According to DFT-r2SCAN, P_As (4-fold site) in La₂MnIr₄As₃ [P-4m2] (sublattice concentration 1/9) (remark: not the ground state) has a D(E) averaged from about 0.4 eV below to about 0.4 eV above EF of 0.458 states/eV per atom, a DOS spin polarization near EF of -16.07 %, a total magnetic moment per cell of 11.82 Bohr magnetons and a largest on-site spin moment of 3.767 Bohr magnetons.

At the r²SCAN+rVV10 level, neutral V_Ge in YCoGe [P4/nmm] (24-atom simulation cell) shows a D(E) averaged from about 0.4 eV below to about 0.4 eV above EF of 0.686 states/eV per atom.

At the rVV10 level, PtTe [R-3m] shows a D(E) averaged from about 0.4 eV below to about 0.4 eV above EF of 0.487 states/eV per atom.

At the HSEsol level, neutral V_Ir in IrGaO₄ [I4₁md] (24-atom simulation cell) (remark: doubtful: the average over energy may be far from the value at the Fermi level itself, and can even change the other way) shows a D(E) averaged from about 0.4 eV below to about 0.4 eV above EF of 0.198 states/eV per atom.

At the DFT-HSE06 level, Y8Ni [P-62m] shows a D(E) averaged from about 0.4 eV below to about 0.4 eV above EF of 1.015 states/eV per atom.

At the revTPSS level, Hf_Nb (next to 8 Mn and 6 Nb) in Nb₃Mn₂Ru [P4/mmm] (sublattice concentration 1/12) shows a D(E) averaged from about 0.4 eV below to about 0.4 eV above EF of 0.667 states/eV per atom.

At the DFT-PBEsol level, neutral V_Zr in ScZrIrAg [F-43m] (32-atom simulation cell) shows a D(E) averaged from about 0.4 eV below to about 0.4 eV above EF of 0.765 states/eV per atom.

At the DFT-HSE06 level, neutral V_Rh in CaMg₈Rh₄ [C2/m] (26-atom simulation cell) shows a D(E) averaged from about 0.4 eV below to about 0.4 eV above EF of 0.340 states/eV per atom.

According to r²SCAN+SOC, neutral Bᵢ in YSc₂Zn [P4/mmm] (32-atom simulation cell) has a D(E) averaged from about 0.4 eV below to about 0.4 eV above EF of 1.121 states/eV per atom.

At the GAM level, neutral Ag_Zn (site 1 of 2) in Ag₁₂Zn₃Ga [P4/mmm] (32-atom simulation cell) shows a D(E) averaged from about 0.4 eV below to about 0.4 eV above EF of 0.270 states/eV per atom.

According to r²SCAN+SOC, Pb_Ru in B2 ruthenium monosilicide (sublattice concentration 1/16) has a D(E) averaged from about 0.4 eV below to about 0.4 eV above EF of 0.299 states/eV per atom.

At the DFT-HSE06 level, neutral V_La (next to 4 Bi and 8 La) in La₆SnBi [P4/mmm] (32-atom simulation cell) shows a D(E) averaged from about 0.4 eV below to about 0.4 eV above EF of 1.042 states/eV per atom.

At the DFT-r2SCAN level, Ti₂TaAlIr₄Co₈ [Fmm2] shows a D(E) averaged from about 0.4 eV below to about 0.4 eV above EF of 0.806 states/eV per atom, a DOS spin polarization near EF of -54.24 % and a largest on-site spin moment of 1.546 Bohr magnetons.

At the DFT-HSE06 level, Pb_Mg (13-fold site) in Mg₆PtGa₂ [P31m] (sublattice concentration 1/36) shows a D(E) averaged from about 0.4 eV below to about 0.4 eV above EF of 0.311 states/eV per atom.

According to DFT-PBEsol, InGa₄As₃Sb₂ [R3m] (remark: doubtful: it relaxed to a cell whose proportions differ from the given one's by over 8%) has a D(E) averaged from about 0.4 eV below to about 0.4 eV above EF of 0.041 states/eV per atom.

According to r²SCAN+SOC, Zr_Mo (site 1 of 3) in WMo₅N₆ [R32] (sublattice concentration 1/20) has a D(E) averaged from about 0.4 eV below to about 0.4 eV above EF of 0.532 states/eV per atom.

According to rMS-RPBEl, neutral Ga_Mn in Cr₃MnGa₂ [P4mm] (24-atom simulation cell) (remark: doubtful) has a D(E) averaged from about 0.4 eV below to about 0.4 eV above EF of 0.480 states/eV per atom, a DOS spin polarization near EF of -1.91 %, a total magnetic moment per cell of 7.172 Bohr magnetons and a largest on-site spin moment of 2.249 Bohr magnetons.

According to rev-vdW-DF2, TaNb₂WS₂O₆ [Cm] has a D(E) averaged from about 0.4 eV below to about 0.4 eV above EF of 0.413 states/eV per atom and a ΔE_mix vs. Imm2 TaNb₂WS₈ and Imm2 TaNb₂WO₈ of 13.33 meV atom⁻¹.

At the DFT-HSE06 level, neutral Vac_Ta (site 4 of 4) in Ta₇VC₈ [P-1] (32-atom simulation cell) shows a D(E) averaged from about 0.4 eV below to about 0.4 eV above EF of 0.258 states/eV per atom.

According to DFT-HSE06, Ca₂AuAg [Fm-3m] has a D(E) averaged from about 0.4 eV below to about 0.4 eV above EF of 0.550 states/eV per atom.

At the DFT-r2SCAN level, Hf₃Te₂ [I4/mmm] shows a D(E) averaged from about 0.4 eV below to about 0.4 eV above EF of 0.519 states/eV per atom.

At the DFT-HSE06 level, La₂InGa [P4/mmm] shows a D(E) averaged from about 0.4 eV below to about 0.4 eV above EF of 0.418 states/eV per atom.

At the DFT-HSE06 level, Ti5Pd [Cmmm] shows a D(E) averaged from about 0.4 eV below to about 0.4 eV above EF of 0.858 states/eV per atom.

According to AM05, Re_Mo (site 2 of 3) in NbVMo₆ [P4/mmm] (sublattice concentration 1/24) has a D(E) averaged from about 0.4 eV below to about 0.4 eV above EF of 0.536 states/eV per atom.

At the DFT-r2SCAN level, Cd_Cu in Hf₃Cu₂Zn₃ [P-62m] (sublattice concentration 1/6) shows a D(E) averaged from about 0.4 eV below to about 0.4 eV above EF of 0.662 states/eV per atom.

At the DFT-PBEsol level, orthorhombic LaTiO3 [Pnma] shows a D(E) averaged from about 0.4 eV below to about 0.4 eV above EF of 0.464 states/eV per atom.

At the DFT-r2SCAN level, CoPtIr2Ge2Si6 [Pm] shows a D(E) averaged from about 0.4 eV below to about 0.4 eV above EF of 0.265 states/eV per atom and a ΔE_mix vs. R3m CoIrGeSi₃ and R3m PtIrGeSi₃ of 8.777 meV atom⁻¹.

According to r²SCAN+D3(BJ)-ATM, La₅Ir₂Sb [Fmmm] has a D(E) averaged from about 0.4 eV below to about 0.4 eV above EF of 0.847 states/eV per atom.

According to rSCAN, Ag substituting for Mg in MgPt5As [P4/mmm] (1 in 4) has a D(E) averaged from about 0.4 eV below to about 0.4 eV above EF of 0.495 states/eV per atom.

According to rMGGAC, Mg4RhNi [P4/mmm] has a D(E) averaged from about 0.4 eV below to about 0.4 eV above EF of 0.388 states/eV per atom.

According to r²SCAN+rVV10, a neutral Rh vacancy (10-fold site) in Rh5Sn7 [I4mm] (36-atom cell) has a D(E) averaged from about 0.4 eV below to about 0.4 eV above EF of 0.388 states/eV per atom.

According to DFT-PBEsol, Sc₁₀SbAs₇Se₂ [Pm] has a D(E) averaged from about 0.4 eV below to about 0.4 eV above EF of 0.275 states/eV per atom and a ΔE_mix vs. I4/m Sc₅Sb₄Se and I4/m Sc₅As₄Se of 12.55 meV atom⁻¹.